Compound & System & Functional & Remark & Result \\
\hline
an N dangling bond (backed by two Si) near the interface of nitrided SiO2 on Si(110) & 0.3 Å into the amorphous SiO2 from interface 2, total charge +1, reaction: among the atoms of N-H + H on an anion, a step that breaks Si-Si, Si-H, Si-H and N-H and forms Si-N, Si-Si and H-H & r²SCAN + transition-state theory with a kT/h prefactor & one path at one site in one model; a more direct path may be much lower; more than one step, with one saddle converged; a lower spin state wasn't relaxed; not checked against measurements & log10 of the zero-point-energy-corrected forward reaction frequency in Hz (s⁻¹) at 125 °C -7.4; log10 of the zero-point-energy-corrected forward reaction frequency in Hz (s⁻¹) at 400 °C 1.1; log10 of the backward rate constant in s⁻¹, including ZPE correction, at 125 °C -6.6; log10 of the backward rate constant in s⁻¹, including ZPE correction, at 400 °C 1.6 \\
unsaturated Ga bond with As_2O back-bonds near the interface of Al₂O₃ on cation-terminated In₀.₅Ga₀.₅As(001) & 0.5 Å into the In0.5Ga0.5As from interface 1, the upper cation-terminated (001) face of In0.5Ga0.5As against Al2O3, total charge -1, reaction: Ga-H + H in a bond of the channel → bare Ga + H2 & HISS + transition-state theory with a kT/h prefactor & one path at one site in one model; the bonds that change differ from those named; not checked against measurements & log10 of the zero-point-energy-corrected forward reaction frequency in Hz (s⁻¹) at 125 °C 3.8; log10 of the zero-point-energy-corrected forward reaction frequency in Hz (s⁻¹) at 400 °C 7.8; log10 of the backward rate constant in s⁻¹, including ZPE correction, at 125 °C 8.2; log10 of the backward rate constant in s⁻¹, including ZPE correction, at 400 °C 10.3 \\
a Ge dangling bond (backed by two Si and one Ge) near the interface of SiO2 on relaxed Si0.5Ge0.5(001) & 0.9 Å into the Si0.5Ge0.5 from interface 1, total charge 0, reaction: Ge• + H2 → Ge-H + H & HSE06 + transition-state theory with a kT/h prefactor & one path at one site in one model; the released atom ends up bonded, not free; this method missed its lab check & log10 of the zero-point-energy-corrected forward reaction frequency in Hz (s⁻¹) at 125 °C -3.1; log10 of the zero-point-energy-corrected forward reaction frequency in Hz (s⁻¹) at 400 °C 3.7; log10 of the backward rate constant in s⁻¹, including ZPE correction, at 125 °C -0.2; log10 of the backward rate constant in s⁻¹, including ZPE correction, at 400 °C 5.4 \\
an O dangling bond (backed by three Hf) near the interface of amorphous HfO2 on monolayer WS2 & 1.4 Å into the amorphous HfO2 from interface 2, total charge 0, reaction: O-H + H′2 → O-H′ + HH′ & r²SCAN+rVV10 + transition-state theory with a kT/h prefactor & one path at one site in one model; more than one step, with one saddle converged; not checked against measurements & log10 of the zero-point-energy-corrected forward reaction frequency in Hz (s⁻¹) at 125 °C 0.8; log10 of the zero-point-energy-corrected forward reaction frequency in Hz (s⁻¹) at 400 °C 6.0; log10 of the backward rate constant in s⁻¹, including ZPE correction, at 125 °C 0.8; log10 of the backward rate constant in s⁻¹, including ZPE correction, at 400 °C 6.0 \\
near-interface regular oxygen atom, a-SiO₂ on a-InGaZnO₄, model no. 2 & 4.4 Å into the amorphous InGaZnO4 from interface 2, total charge +1, reaction: O-H → H on another O, sought towards the channel's middle & HSE06 + transition-state theory with a kT/h prefactor & one path at one site in one model; not checked against measurements & log10 of the zero-point-energy-corrected forward reaction frequency in Hz (s⁻¹) at 125 °C 2.8; log10 of the zero-point-energy-corrected forward reaction frequency in Hz (s⁻¹) at 400 °C 7.2 \\
regular Hf-O bond near the interface of monoclinic HfO2(001) on amorphous SiO2 & 0.3 Å into the monoclinic HfO2 from interface 1, total charge 0, reaction: Hf-O + H2 → Hf-H + H-O & r²SCAN + transition-state theory with a kT/h prefactor & one path at one site in one model; not checked against measurements & log10 of the zero-point-energy-corrected forward reaction frequency in Hz (s⁻¹) at 125 °C -9.0; log10 of the zero-point-energy-corrected forward reaction frequency in Hz (s⁻¹) at 400 °C 0.2; log10 of the backward rate constant in s⁻¹, including ZPE correction, at 125 °C 7.8; log10 of the backward rate constant in s⁻¹, including ZPE correction, at 400 °C 10.1 \\
Si DB with three Si nearest neighbours near the interface of Si(001)/SiO₂/HfO₂ & 0.6 Å into the Si from interface 4, the lower (001) face of Si against SiO2, total charge 0, reaction: Si• + H2 → Si-H + H & r²SCAN + transition-state theory with a kT/h prefactor & one path at one site in one model; the released atom ends up bonded, not free; an end point may not be fully relaxed; more than one step, with one saddle converged; the same calculation in HSE06 missed its lab check & log10 of the zero-point-energy-corrected forward reaction frequency in Hz (s⁻¹) at 125 °C 2.2; log10 of the zero-point-energy-corrected forward reaction frequency in Hz (s⁻¹) at 400 °C 6.8 \\
a C dangling bond (backed by three C, a C on a Si site of the top layer) near the interface of SiO2 on the polar faces of 4H-SiC (model 4) & 0.9 Å into the 4H-SiC from interface 1, the Si face, (0001), of 4H-SiC against SiO2, total charge 0, reaction: C-H → bare C + H on a nearby anion & r²SCAN + transition-state theory with a kT/h prefactor & one path at one site in one model; the same calculation in HSE06 missed its lab check & log10 of the zero-point-energy-corrected forward reaction frequency in Hz (s⁻¹) at 125 °C -37.3; log10 of the zero-point-energy-corrected forward reaction frequency in Hz (s⁻¹) at 400 °C -16.5 \\
oxygen vacancy (V_O) close to the interface between amorphous Al₂O₃ and amorphous SiO₂ & 0.6 Å into the amorphous Al2O3 from interface 1, total charge 0, reaction: the O vacancy + H2 → 2 H on its cations & HISS + transition-state theory with a kT/h prefactor & one path at one site in one model; not checked against measurements & log10 of the zero-point-energy-corrected forward reaction frequency in Hz (s⁻¹) at 125 °C 2.6; log10 of the zero-point-energy-corrected forward reaction frequency in Hz (s⁻¹) at 400 °C 7.0; log10 of the backward rate constant in s⁻¹, including ZPE correction, at 125 °C -11.7; log10 of the backward rate constant in s⁻¹, including ZPE correction, at 400 °C -1.4 \\
Ge DB backed by three Ge atoms near the Ge(001)/Al₂O₃ interface & 0.6 Å into the Ge from interface 2, the lower (001) face of Ge against Al2O3, total charge 0, reaction: Ge• + H2 → Ge-H + H & HSE06 + transition-state theory with a kT/h prefactor & one path at one site in one model; the released atom ends up bonded, not free; an end point may not be fully relaxed; not checked against measurements & log10 of the zero-point-energy-corrected forward reaction frequency in Hz (s⁻¹) at 125 °C -2.9; log10 of the zero-point-energy-corrected forward reaction frequency in Hz (s⁻¹) at 400 °C 3.8 \\
oxygen vacancy (V_O) close to the interface between amorphous HfO₂ and amorphous In₃GaZn₂O₈ & 2.0 Å into the amorphous In3GaZn2O8 from interface 2, total charge +2, reaction: H in the O vacancy + H on a nearby anion → the vacancy + H2 & HSE06 + transition-state theory with a kT/h prefactor & one path at one site in one model; not checked against measurements & log10 of the zero-point-energy-corrected forward reaction frequency in Hz (s⁻¹) at 125 °C -2.7; log10 of the zero-point-energy-corrected forward reaction frequency in Hz (s⁻¹) at 400 °C 3.9; log10 of the backward rate constant in s⁻¹, including ZPE correction, at 125 °C 11.0; log10 of the backward rate constant in s⁻¹, including ZPE correction, at 400 °C 12.0 \\
O vacancy near the interface of a-Al₂O₃ on In₂O₃(001) in the bixbyite (Ia-3) structure & 2.4 Å into the bixbyite In2O3 from interface 1, total charge +2, reaction: H in the O vacancy + H on a nearby anion → the vacancy + H2 & HISS + transition-state theory with a kT/h prefactor & one path at one site in one model; the reactants have a lower arrangement; not checked against measurements & log10 of the zero-point-energy-corrected forward reaction frequency in Hz (s⁻¹) at 125 °C 3.6; log10 of the zero-point-energy-corrected forward reaction frequency in Hz (s⁻¹) at 400 °C 7.7 \\
a Si dangling bond (backed by two Ge and one Si) near the interface of HfO2/SiO2 on Si0.75Ge0.25(001) strained to Si & 0.6 Å into the Si0.75Ge0.25 from interface 4, the lower (001) face of Si0.75Ge0.25 against SiO2, total charge 0, reaction: Si-H + H′2 → Si-H′ + HH′ & r²SCAN + transition-state theory with a kT/h prefactor & one path at one site in one model; the same calculation in HSE06 missed its lab check & log10 of the zero-point-energy-corrected forward reaction frequency in Hz (s⁻¹) at 125 °C -20.1; log10 of the zero-point-energy-corrected forward reaction frequency in Hz (s⁻¹) at 400 °C -6.4; log10 of the backward rate constant in s⁻¹, including ZPE correction, at 125 °C -20.1; log10 of the backward rate constant in s⁻¹, including ZPE correction, at 400 °C -6.4 \\
a Si dangling bond (backed by two O and one Si) near the interface of SiO2 on Si0.75Ge0.25(110) strained to Si & 1.4 Å into the amorphous SiO2 from interface 1, total charge 0, reaction: Si-H → bare Si + H in a nearby bond & HISS + transition-state theory with a kT/h prefactor & one path at one site in one model; the bonds that change differ from those named; a lower spin state wasn't relaxed; the same calculation in HSE06 missed its lab check & log10 of the zero-point-energy-corrected forward reaction frequency in Hz (s⁻¹) at 125 °C -28.9; log10 of the zero-point-energy-corrected forward reaction frequency in Hz (s⁻¹) at 400 °C -11.6; log10 of the backward rate constant in s⁻¹, including ZPE correction, at 125 °C 4.5; log10 of the backward rate constant in s⁻¹, including ZPE correction, at 400 °C 8.2 \\
an As dangling bond (backed by two Ga and one As) near the interface of Al2O3 on As-terminated GaAs(001) & 1.6 Å into the GaAs from interface 2, the lower As-terminated (001) face of GaAs against Al2O3, total charge 0, reaction: As-H → bare As + H in a nearby bond & HSE06 + transition-state theory with a kT/h prefactor & one path at one site in one model; a route with other bond changes is lower; the bonds that change differ from those named; not checked against measurements & log10 of the zero-point-energy-corrected forward reaction frequency in Hz (s⁻¹) at 125 °C -1.8; log10 of the zero-point-energy-corrected forward reaction frequency in Hz (s⁻¹) at 400 °C 4.5; log10 of the backward rate constant in s⁻¹, including ZPE correction, at 125 °C -7.5; log10 of the backward rate constant in s⁻¹, including ZPE correction, at 400 °C 1.1 \\
N3≡Ga• dangling bond near the SiO₂/GaN polar-face interfaces & 0.7 Å into the GaN from interface 1, the Ga face, (0001), of GaN against SiO2, total charge 0, reaction: among the atoms of Ga• + HCl, a step that breaks O-H and forms Ga-Cl & HSE06 + transition-state theory with a kT/h prefactor & one path at one site in one model; a more direct path may be much lower; an end point may not be fully relaxed; not checked against measurements & log10 of the zero-point-energy-corrected forward reaction frequency in Hz (s⁻¹) at 125 °C 2.7; log10 of the zero-point-energy-corrected forward reaction frequency in Hz (s⁻¹) at 400 °C 7.1 \\